First-principles data

LAK on r2SCAN geometries run on low-density non-crystalline InGaZnO₄ (mass density 4.75 g/cm³), O atom (bonded to 1 Ga and 2 Zn at 1.81 to 1.98 Å), quenched, defect-free, sample ID 1 (remark: such values missed their lab check; a learned potential made the glass) finished: ¹⁷O QCC (C_Q) = 4.77 MHz